DFT results

Within RPBE-D3//r2SCAN+rVV10, N2O on Si(100)-(2×1) with each dimer atom capped by a single H (coverage 0.85 per nm², reacted: split into N2 (unbound) and O (on Si), 1 N-O bond opened) (remark: not checked against measurements; other products may be lower) is found to have a reactive adsorption energy from the gas (negative if exothermic) of -4.06 eV.

Within RPBE-D3//r2SCAN+rVV10, hexafluorobutadiene adsorbed on α-cristobalite SiO2(101) with 4.9 Si-CH3 per nm² (coverage 0.61 per nm², reacted: C5H3F6 (with CH3 from the surface, on Si)) (remark: not checked against measurements; other products may be lower) is found to have a reactive adsorption energy from the gas (negative if exothermic) of -0.42 eV.